Task: estimate the DD-PBE0 on HSE06 geometries result for a vacancy–Sn defect pair (VSi–SnGe) in zinc-blende SiGe (ordered alloy, near-C3v defect with charge q = 0 and electron spin S = 1) (remark: the ground state is unsure; probably depends on the cell's size).
Answer: total net spin on germanium atoms 1.17 electrons, total net spin on silicon atoms 0.83 electrons and total net spin on tin atoms 0.01 electrons

Q: What does r²SCAN on HSE06 geometries give for an O–S defect pair (Oᵢ–S(Ge)) in diamond-cubic Ge (q=+1, S=1/2, approx. C1, expt. lattice)?
A: The total net spin on germanium atoms is 0.91 electrons, the total net spin on oxygen atoms is 0.01 electrons and the total net spin on sulfur atoms is 0.08 electrons.

Task: estimate the r²SCAN on HSE06 geometries result for a substitutional Mo impurity at the Ge site (MoGe) in tetragonal GeO₂ (charge 0, spin 1, approx. D2h).
Answer: total net spin on germanium atoms 0.08 electrons, total net spin on molybdenum atoms 1.54 electrons and total net spin on oxygen atoms 0.38 electrons

Q: What does r²SCAN on HSE06 geometries give for a N–Ge defect pair (NO–GeY) in cubic Y₂O₃ (S = 1/2 center of charge +1 and roughly C1 symmetry, on the Y site coordinated by 6 O at 2.28 Å on average)?
A: The total net spin on germanium atoms is -0.01 electrons, the total net spin on nitrogen atoms is 0.84 electrons, the total net spin on oxygen atoms is 0.16 electrons and the total net spin on yttrium atoms is 0.01 electrons.

Task: estimate the PBEsol on HSE06 geometries result for a substitutional Ge impurity at the La site (GeLa) in hexagonal La₂O₃ [P3̄m1] (defect charge -2, electron spin 1/2, point symmetry ~C1) (remark: this charge is never the stable one).
Answer: total net spin on germanium atoms 0.43 electrons, total net spin on lanthanum atoms 0.21 electrons and total net spin on oxygen atoms 0.36 electrons